α-quartz silicon dioxide (P3_221, trigonal), As_Si–H_i pair, charge 0, atom: As with 3 O at 1.77 to 1.79 Å, part of the defect | r2SCAN meta-GGA | ground-state Bader charge of As: 1.79 e
indium(III) phosphide (InP), point defect P_i, charge 0, spin 1/2, about Cs symmetry, nucleus: P with 4 In at 2.55 to 2.58 Å, 3.4 Å from the atom with the most spin, mean of 2 alike | r2SCAN on HSE06 geometries | Voronoi atomic spin population ρ: 0.022 electrons
4H-silicon carbide, F_C–O_i pair, 4H polytype, charge 0, spin 1/2, on the quasi-cubic site of C, about Cs symmetry, nucleus: Si with 4 C at 1.89 to 1.91 Å, 3.15 Å from the atom with the most spin | DD-PBE0 on HSE06 geometries (remark: probably depends on the cell's size) | Voronoi atomic spin population ρ: 0.016 electrons
electron-impact fragmentation of SO2F2 gas into the cation SOF2⁺ and the atomic anion O⁻ | ωB97M-V//ωB97X-D3(BJ) (remark: not checked against measurements) | thermodynamic threshold energy at 0 K: 14.79 eV
β-Si3N4 (P63/m), B on Si's site next to C on Si's site, charge 0, spin 1/2, about C1 symmetry, nucleus: N with 3 Si at 1.73 Å, 2.8 Å from the atom with the most spin | HSE06 hybrid DFT | p contribution to the site's PAW-sphere spin magnetisation: 0.012 electrons
single Au atom on freestanding pristine graphene | r2SCAN+rVV10 (remark: this method missed its lab check) | binding energy at the most stable site, relative to the free atom (positive = bound): 0.50 eV | saddle-point energy for permeation relative to the free atom: 10.03 eV | energy relative to bulk Au at its deepest site: 3.31 eV | E_f of the penetration transition state (μ_Au = bulk Au): 13.84 eV
the aqueous equilibrium [MoCl(H2O)5]²⁺ + Cl⁻ ⇌ [MoCl2(H2O)4]⁺ + H2O | PBE0-D3(BJ)/SMD//B3LYP-D4 with no outer waters (remark: the same calculation in ωB97M-V/SMD missed its lab check; the method's mean absolute error on like measurements is 8.8 log units) | log10 of the complex formation constant at 25 °C: 12.1
Pb2ZrTiO6 (R3m), Mo on Pb's site, on the 3a site with 9 O neighbours at a mean 2.77 Å | DD-RSH-CAM (remark: a lower state may be missing; a further charge may be stable) | q_max (stable charge states): 4 e
zinc sulphide (ZnS) (F-43m, cubic), (111) intrinsic stacking fault, p-type, carrier concentration 10×10²⁰ cm⁻³ | LDA on r2SCAN geometries (remark: not checked against measurements) | fault energy per unit area: 17.6 mJ/m²
wet-etch step in which aqueous F⁻ breaks the Si-Br bond of SiH(SiH3)2-Br (a model cluster for silicon previously etched with a halogen), with 3 extra explicit water molecules and 1 M etchant, via an associative route | LC-ωPBE-D3(BJ)/SMD//B3LYP-D4 (remark: this method missed its lab check) | G_rel of the reactant complex (RC) at 25 °C, with the infinitely separated reactants set to zero: 34.9 kJ/mol | ΔG_IM relative to the sum of the isolated reactants (adduct intermediate, T = 25 °C): -31.3 kJ/mol | relative free energy of the product complex (PC) at 25 °C, with the sum of the isolated reactants set to zero: -39.6 kJ/mol
polar orthorhombic (Pca21) Hf0.5Zr0.5O2 with uncompensated vacancies on 4.69% of the O sites, stress-free, one quasi-random Hf16Zr16O61 cell, single domain, axis 1 the long one and 3 along the polarization as counted from fluorite | r2SCAN+rVV10 (remark: not checked against measurements) | elastic constant C44: 92 GPa | elastic constant C55: 95 GPa | elastic constant C66: 134 GPa
gas-phase dissociation HfCpMe → HfMe + Cp | B2GP-PLYP-D3(BJ)//ωB97X-D3(BJ) (remark: not checked against measurements) | D_0: 4.47 eV